DFT results

Q: What does HSE06 give for the Sn(P) defect in Ga1 P1 (charge 0, spin 1/2, about C1 symmetry, nucleus: P with 4 Ga at 2.34 to 2.37 Å, 3.94 Å from the atom with the most spin)?
A: The net spin on the atom (in its Voronoi cell) is 0.048 electrons, the net s spin on the atom (in its PAW sphere) is 0.002 electrons, the net p spin on the atom (in its PAW sphere) is 0.027 electrons and the net d spin on the atom (in its PAW sphere) is 0.002 electrons.

Q: What does ωB97X-D3(BJ) give for the pre-reaction complex of the gas-phase ligand exchange MoH₂(O)Cl₂ + BH₃ → MoH₃(O)Cl + BH₂Cl (spin multiplicity 1)?
A: The Mo-Cl distance (bond that the reaction breaks) is 2.31 Å, the Mo-Cl Mayer bond order (bond that the reaction breaks) is 1.01, the B-H distance (bond that the reaction breaks) is 1.26 Å, the B-H Mayer bond order (bond that the reaction breaks) is 0.70, the Mo-H distance (bond that the reaction forms) is 1.99 Å and the Mo-H Mayer bond order (bond that the reaction forms) is 0.24.

Q: What does r2SCAN give for a Hᵢ-Ca(Al) pair in Al1 N1 (charge 0, atom: N with 3 Al at 1.83 to 1.84 Å and 1 Ca at 2.19 Å, 2.2 Å from the defect)?
A: The Bader charge of N (ground state) is -2.30 e and the change in the Bader charge of N (from the perfect crystal) is 0.10 e.

Q: What does DD-r²SCAN give for the V(O) defect in cubic Sc₂O₃ (total magnetization (μB): 1 for q = +1, 0 for q = 0) (remark: such barriers missed their lab check, and real ones can be far lower)?
A: The classical capture barrier from the configuration-coordinate curves (electron capture at charge +1) is 0.35 eV and the Marcus capture barrier (electron capture at charge +1) is 0.29 eV.

Task: estimate the ωB97X-D3(BJ) result for gaseous YCl2(NiPr2)⁺ (doublet, cation of: dichloro(diisopropylamido)yttrium).
Answer: Y-Cl distance (center to ligand) 2.408 Å, Y-N distance 2.308 Å, Cl-Y-Cl angle 133 degrees, smallest Cl-Y-N angle 113 degrees and largest Cl-Y-N angle 114 degrees

Q: What does rev-vdW-DF2//r²SCAN+rVV10 give for the etch step (*Br)(*SH)2ZnBr → the surface without it + ZnBr2(g) (ZnBr2 leaving; once the site has reacted with 2 HBr) on clean zb ZnS(110) slab (lateral cell area of 1.22 nm²) (remark: not checked against measurements; no saddle was found)?
A: The activation barrier is 0.98 eV.

Q: What does PBEsol ΔSCF on r²SCAN+rVV10 geometries give for a surface Zn atom (bonded to 2 F and O, and to F of the adsorbate; 1.1 Å below the adsorbate-free surface's top heavy atom) beside reacted F2 (split into 2 × F (on Zn)) on fluorinated wurtzite ZnO(10-10), with 11.9 F per nm² (coverage 0.75 per nm²) (remark: its lab check passed, but had no case like this; the surface is metastable, as it has a lower form; its calibration, in a metal, may not carry over; other products may be lower)?
A: The core-level Zn 2p3/2 binding energy (from the vacuum level of the adsorbate-free surface, calibrated to one measured line) is 1028.66 eV.

Q: What does LAK on r²SCAN geometries give for an In atom (bonded to 5 O; 2.50 Å from the defect) at an O vacancy (charge +2; the missing O was bonded to 2 In and 2 Ga; nearest metals Ga at 1.7 Å, Ga at 2.2 Å, In at 2.5 Å, In at 2.9 Å and Ga at 3.1 Å) in amorphous oxide of In and Ga in the atomic ratio 1:5 (remark: such values missed their lab check, which had only other elements; a learned potential made the glass; includes a lasting rearrangement of the glass)?
A: The quadrupole coupling C_Q of ¹¹⁵In is 175 MHz.

Task: estimate the LAK on r²SCAN geometries result for an O atom (bonded to 3 Ga; 2.64 Å from the defect) at an O vacancy holding one H (charge -1; as H on metal; the missing O was bonded to 3 Ga; nearest metals Ga at 1.5 Å, Ga at 1.7 Å, Ga at 2.0 Å, Ga at 3.1 Å and Ga at 3.3 Å) in Ga₂O₃ (amorphous) (remark: such values missed their lab check; a learned potential made the glass; metals trap two of the electrons).
Answer: quadrupole coupling C_Q of ¹⁷O 4.42 MHz

Task: estimate the ωB97M-V/C-PCM//B3LYP-D4 result for the conversion of CH₃C(O)OOH and Si(OH)₃(SbH₂) to CH₃COOH and Si(OH)₃(OSbH₂) in an aqueous medium (un-ionized molecules at 1 M in pure water, without explicit solvation) (remark: checked against only a few measurements).
Answer: Gibbs energy of reaction at 25 °C -427.0 kJ/mol

Task: estimate the r2SCAN result for Sb at the hcp Ru Σ7 (213̄0)[0001] symmetric tilt GB (areal solute density 1/0.61 nm⁻²) (remark: not checked against measurements; the host has moments that may be an artifact).
Answer: free-surface segregation energy from a substitutional site in bulk Ru (negative if bound) (solute left where the cleavage finds it) -2.49 eV

Task: estimate the r²SCAN+rVV10 result for a free-standing ZrO₂ slab (parent phase: polar orthorhombic Pca21, orientation: (111), cation layers: 6) (P along [001], 1×2 supercell, 2 each of OH⁻ on the (+) polar surface and H⁺ on the (−) polar surface, Zr-site doping with 2 Al plus 1 O vacancy per 92 Å² supercell, Al in cation layer 1 counted from the (+) surface) (remark: not checked against measurements; includes a lasting rearrangement of the host).
Answer: mean effective coordination number of Al 4.85, mean bond length of Al 1.865 Å, mean Bader charge of Al 2.50 e, shortest distance from Al to Al 3.45 Å, shortest distance from Al to O vacancy 2.43 Å and mean change in the bond vectors far from the dopants 0.01 Å